DFT results

Sn2BiSbSeS4 in Cm, monoclinic | PBE0 (remark: doubtful: it includes the strain energy of another functional's geometry) | energy of mixing from Sn2BiSbSe5 and Sn2BiSbS5 in the Cm structure: -6.835 meV/atom